First-principles data

r²SCAN+rVV10 predicts that a gain peak (mostly the antisymmetric C-H stretch of CH3 bonded to Si) in the infrared difference spectrum (after less before, reacting groups only, field normal to the surface, 20 cm-1 line width) of the step O-H* + SiMe3(NMe2) → O-SiMe3* + HNMe2 on hydroxylated bixbyite In2O3(111), with 3.4 bridging OH per nm² (1.8 nm² cell) (remark: such values missed their lab check in r2SCAN+rVV10; noisy force constants; the product may have lower forms) has a ν̃_harm of 3079 cm^-1.

r²SCAN+rVV10 predicts that the band of the rock of CH3 bonded to C (the highest in wavenumber of 3 such; one mode per cell) at the reacting site after the step AsH2C(CH3)3(g) → AsHC(CH3)3* + H* (at two bonded surface atoms (bare Al and bare As)) on clean AlAs(110) (1.4 nm² supercell) (remark: the product may have lower forms) has a ν̃_harm of 1174 cm^-1 and an ω_harm (D in place of H) of 1026 cm^-1.

rev-vdW-DF2 gives the band of the symmetric N-H stretch of weakly hydrogen-bonded NH2 bonded to Si (one mode per cell) at the reacting site after the step N-H* + SiMe3Cl → N-SiMe3* + HCl on β-Si3N4(0001) with 6.0 NH2/nm² and 6.0 NH/nm² (1.5 nm² supercell) (remark: such values missed their lab check in r2SCAN+rVV10; the product may have lower forms) a ν̃_harm of 3409 cm^-1.

rev-vdW-DF2 gives the band of the rock of AsH2 bonded to Si (one mode per cell) at the reacting site after the step AsH3(g) → AsH2* + H* (at the two atoms of one dimer (bare Si and bare Si)) on (2×1) reconstruction of clean Si(001) (2.4 nm² supercell) (remark: the product may have lower forms) a ν̃_harm of 611 cm^-1.

r²SCAN+rVV10 gives the band of the antisymmetric Si-O stretch of O bonded to Hf and two Si (the lower in wavenumber of 2 such; one mode per cell) at the reacting site after the step HfCl4 → HfCl3* + Cl* on bare α-quartz SiO2(0001), closed by siloxane bridges (1.4 nm² supercell) (remark: such values missed their lab check in r2SCAN+rVV10; the product may have lower forms) a ν̃_harm of 997 cm^-1.

PBEsol at r²SCAN's lattice gives a complex of a substitutional Si impurity at the Ga site and a substitutional Li impurity at the Ga site (SiGa–LiGa) in GaN (charge -1, Cs symmetry, local vibrational mode: the 3rd highest of 5 found about its light atoms) (remark: further local modes may be missing; may lie within the host's longitudinal optical band) a ν_harm of 739 cm^-1.

DFT (r2SCAN) gives a complex of a substitutional Sn impurity at the Hf site and a substitutional C impurity at the O site (SnHf–CO) in monoclinic HfO2 [P21/c, #14] (charge +4, at a 3-fold site of O, C1 symmetry, local vibrational mode: the highest of 3, mainly a stretch of O-C) (remark: its lab check passed, but had no case like this) a ν_harm of 1515 cm^-1, a harmonic frequency with ¹³C substituted for ¹²C at the defect C atom of 1472 cm^-1 and a harmonic wavenumber after ¹⁶O → ¹⁸O isotopic substitution of one oxygen atom 1.27 Å from the defect's carbon of 1498 cm^-1.

rev-vdW-DF2 gives the band of the N-H stretch of weakly hydrogen-bonded NH bonded to three Al (one mode per cell) at the reacting site before the step N-H* + MoO2Cl2 → N-MoO2Cl* + HCl on AlN(10-10) fully covered with Al–NH2 and N–H groups (one adsorbate per top-layer Al or N) (0.9 nm² supercell) a ν̃_harm of 3173 cm^-1.

DFT (PBEsol) predicts that the band of the Hf-N stretch of N bonded to two C and Hf (mixed with the rock of CH3 bonded to N; skeletal bend at N bonded to two C and Hf; the 2nd highest in wavenumber of 3 such; one mode per cell) at the reacting site after the step O-H* + Hf(NEtMe)4 → O-Hf(NEtMe)3* + HNEtMe on OH/H-terminated Ge(100)-(2×1) (one of each per dimer, all OH on the same side of the dimer row) (1.3 nm² supercell) (remark: the product may have lower forms) has a ν̃_harm of 502 cm^-1.

ωB97X-D3(BJ) gives gaseous SeOBr2 (name: dibromooxoselenium) a harmonic vibrational frequency of mode 1 of 6 (ascending order) of 103 cm^-1, a harmonic vibrational frequency of mode 2 of 6 (ascending order) of 210 cm^-1, a harmonic vibrational frequency of mode 3 of 6 (ascending order) of 238 cm^-1, a harmonic vibrational frequency of mode 4 of 6 (ascending order) of 306 cm^-1, a harmonic vibrational frequency of mode 5 of 6 (ascending order) of 316 cm^-1 and a harmonic vibrational frequency of mode 6 of 6 (ascending order) of 1042 cm^-1.

ωB97X-D3(BJ) gives gaseous ZrClBr⁻ (doublet, anion of: bromochlorozirconium) (remark: a ground state's spin is unsure) a harmonic vibrational frequency of mode 1 of 4 (ascending order) of 37 cm^-1, a harmonic vibrational frequency of mode 2 of 4 (ascending order) of 40 cm^-1, a harmonic vibrational frequency of mode 3 of 4 (ascending order) of 224 cm^-1 and a harmonic vibrational frequency of mode 4 of 4 (ascending order) of 340 cm^-1.

rev-vdW-DF2 predicts that the band of the antisymmetric Al-O stretch of OH bonded to three Al (mixed with the skeletal bend at OH bonded to three Al; bend of OH bonded to Al; 7 modes per cell) on hydroxylated α-Al2O3(0001) slab bearing 5.1 terminal and 5.1 bridged OH per square nanometer of surface (1.4 nm² supercell) (remark: such values missed their lab check in r2SCAN+rVV10) has an intensity-weighted ⟨ν̃_harm⟩ of 616 cm^-1.

ωB97X-D3(BJ) predicts that gaseous GeHCl⁻ (doublet, anion of: chlorogermylene) has a harmonic vibrational frequency of mode 1 of 3 (ascending order) of 290 cm^-1, a harmonic vibrational frequency of mode 2 of 3 (ascending order) of 668 cm^-1 and a harmonic vibrational frequency of mode 3 of 3 (ascending order) of 1793 cm^-1.

HSE06 at r²SCAN's lattice gives N in an interstitial position (N_i) in ordered Hf0.5Zr0.5O2 [Pc, #7] (polar orthorhombic phase, Hf and Zr in alternate (001) planes, charge -1, at a 3-fold site of O, C1 symmetry, local vibrational mode: the only one, mainly a stretch of O-N) (remark: its lab check passed, but had no case like this) a ν_harm of 982 cm^-1.

HSE06 at r²SCAN's lattice gives O on N's site next to interstitial H in Si2N2O [Cmc21] (charge 0, C1 symmetry, local vibrational mode: the 2nd highest of 2, a bend or wag of H across its bond to Si, in a phonon gap) (remark: its lab check passed, but had no case like this) a ν_harm of 843 cm^-1.

ωB97X-D3(BJ) gives gaseous MoOS2 (name: oxodisulfidomolybdenum) a harmonic vibrational frequency of mode 1 of 6 (ascending order) of 174 cm^-1, a harmonic vibrational frequency of mode 2 of 6 (ascending order) of 217 cm^-1, a harmonic vibrational frequency of mode 3 of 6 (ascending order) of 287 cm^-1, a harmonic vibrational frequency of mode 4 of 6 (ascending order) of 579 cm^-1, a harmonic vibrational frequency of mode 5 of 6 (ascending order) of 596 cm^-1 and a harmonic vibrational frequency of mode 6 of 6 (ascending order) of 1047 cm^-1.

ωB97X-D3(BJ) predicts that gaseous AlBr3⁻ (doublet, anion of: aluminium tribromide) has a harmonic vibrational frequency of mode 1 of 6 (ascending order) of 78 cm^-1, a harmonic vibrational frequency of mode 2 of 6 (ascending order) of 78 cm^-1, a harmonic vibrational frequency of mode 3 of 6 (ascending order) of 125 cm^-1, a harmonic vibrational frequency of mode 4 of 6 (ascending order) of 302 cm^-1, a harmonic vibrational frequency of mode 5 of 6 (ascending order) of 374 cm^-1 and a harmonic vibrational frequency of mode 6 of 6 (ascending order) of 374 cm^-1.

ωB97X-D3(BJ) predicts that gaseous PH2F⁺ (doublet, cation of: fluorophosphine) has a harmonic vibrational frequency of mode 1 of 6 (ascending order) of 826 cm^-1, a harmonic vibrational frequency of mode 2 of 6 (ascending order) of 863 cm^-1, a harmonic vibrational frequency of mode 3 of 6 (ascending order) of 1024 cm^-1, a harmonic vibrational frequency of mode 4 of 6 (ascending order) of 1054 cm^-1, a harmonic vibrational frequency of mode 5 of 6 (ascending order) of 2460 cm^-1 and a harmonic vibrational frequency of mode 6 of 6 (ascending order) of 2523 cm^-1.

rev-vdW-DF2 gives the band of the symmetric C-H stretch of CH2 bonded to C and S (one mode per cell) at the reacting site after the step EtSH → SEt* + H* (EtSH dissociates at a bond to H) on clean (111) surface of copper (0.9 nm² supercell) (remark: such values missed their lab check in r2SCAN+rVV10; the product may have lower forms) a ν̃_harm of 2907 cm^-1.

HSE06 at r²SCAN's lattice predicts that a complex of a substitutional Ge impurity at the Si site and a C-on-Si antisite defect (GeSi–CSi) in 4H-SiC (4H polytype, charge 0, Cs symmetry, local vibrational mode: the highest of 4, mostly of atoms other than the defect's C, in a phonon gap) (remark: its lab check passed, but had no case like this) has a ν_harm of 731 cm^-1.

DFT (r2SCAN) gives a complex of a substitutional N impurity at the O site and a substitutional Mg impurity at the Al site (NO–MgAl) in rhombohedral perovskite LaAlO3 (charge +3, C1 symmetry, local vibrational mode: the highest of 2 found about its light atoms, mainly a stretch of O-N) (remark: its lab check passed, but had no case like this; the defect has a further local mode, which wasn't calculated) a ν_harm of 1115 cm^-1, a harmonic wavenumber after ¹⁴N → ¹⁵N isotopic substitution at the defect N atom of 1094 cm^-1 and a harmonic wavenumber after ¹⁶O → ¹⁸O isotopic substitution of one oxygen atom 1.34 Å from the defect's nitrogen of 1094 cm^-1.